crystal  symmetry  case  method  remark  result
AlNb4TiC2  P-6m2  -  HSE06  -  enthalpy of formation -0.53 eV per atom
wolframite-type TaScO4  -  uniaxial [010] strain of -3%, laterally clamped  PBEsol  -  strain energy per atom 8.416 meV per atom; σ (uniaxial, tension positive) -7.806 GPa
ScAgTe2  P-4m2  -  r2SCAN  -  density ρ 4.983 g cm⁻³; mean nearest-neighbor separation 2.803 Å; unit-cell parameter a 4.606 Å; c 6.408 Å; mean bond length between the Sc site and its 4 nearest neighbours 2.799 Å
GaPtGe  F-43m  -  r2SCAN+SOC  doubtful  near-Fermi-level density of states (DOS, window half-width ≈ 0.4 eV) 0.343 states/eV per atom
ordered Mg0.25Cd0.75B2  P6/mmm  -  vdW-DF-cx  -  near-Fermi-level density of states (DOS, window half-width ≈ 0.4 eV) 0.223 states/eV per atom
La2Cs2SSe3  P3m1  under biaxial strain of -0.75% in the (0001) plane  PBEsol  without LO-TO splitting  highest optical phonon frequency at Γ 231 1/cm
AuNi2Pt3  P4/mmm  -  MS0  -  total magnetic moment per atom 0.49 μB per atom
Cd2YAsO6  R3  -  r2SCAN  -  density ρ 6.654 g cm⁻³; mean nearest-neighbor separation 1.957 Å; unit-cell parameter a 5.476 Å; c 13.97 Å; mean bond length between the As site and its 6 nearest neighbours 1.849 Å
WZrBaO6  P312  -  HSE06  -  theoretical E_g (direct) 4.946 eV; direction-averaged hole mass m_h (harmonic mean) 1.102 m₀; modulus of rigidity (Hill average) 36.84 GPa; E_Hill 97.48 GPa; second-order elastic constant C11 210.6 GPa; second-order elastic constant C12 116.6 GPa
Al3Ir2Rh  P4/mmm  -  vdW-DF-C09  -  theoretical electronic band gap 0.00 eV
Ti5Cd  P-6m2  at 10 GPa  HSE06  -  near-Fermi-level density of states (DOS, window half-width ≈ 0.2 eV) 0.444 states/eV per atom
AlCo2Si  Fm-3m  under biaxial strain of +1.6% in the (110) plane  PBEsol  without LO-TO splitting  highest optical phonon frequency at Γ 373 1/cm